Calculated properties

With DFT-r2SCAN, we obtain for NbAuZn [I4mm] a shear modulus of elasticity of 66.0 GPa, an E-modulus of 174 GPa, a Poisson ratio (ν) of 0.32, a density of 12.1 g/cc, a bulk modulus under hydrostatic loading of 162 GPa and a universal elastic anisotropy index of 0.66.

Calculations on La<sub>2</sub>CrRh<sub>3</sub>As<sub>4</sub> [P-4m2] with DFT-r2SCAN yield a shear modulus of elasticity of 51.2 GPa, an E-modulus of 135 GPa, a Poisson ratio (ν) of 0.32, a density of 8.23 g/cc, a bulk modulus under hydrostatic loading of 123 GPa and a universal elastic anisotropy index of 0.16.

With DFT-r2SCAN, we obtain for Sc<sub>4</sub>CoPd<sub>2</sub> [R-3m] a shear modulus of elasticity of 39.8 GPa, an E-modulus of 104 GPa, a Poisson ratio (ν) of 0.31, a density of 5.59 g/cc, a bulk modulus under hydrostatic loading of 91.6 GPa and a universal elastic anisotropy index of 0.64.

Calculations on Sr<sub>4</sub>CaAu<sub>5</sub> [P4/mmm] with DFT-r2SCAN yield a shear modulus of elasticity of 19.8 GPa, an E-modulus of 51.9 GPa, a Poisson ratio (ν) of 0.31, a density of 8.54 g/cc, a bulk modulus under hydrostatic loading of 45.6 GPa and a universal elastic anisotropy index of 0.00.